Calculated properties

InGeTe$_{3}$ [No. 148] by a calculation of effective masses (r²SCAN on HSE06+D3's structure, without spin-orbit coupling) -> average effective mass of holes 0.48 m₀, electron density-of-states effective mass 0.34 m₀, electron effective mass in the lightest direction 0.27 m₀, heaviest principal electron mass 0.39 m₀, splitting between the lowest and next conduction bands at the conduction band minimum 1.27 eV, hole DOS mass 1.99 m₀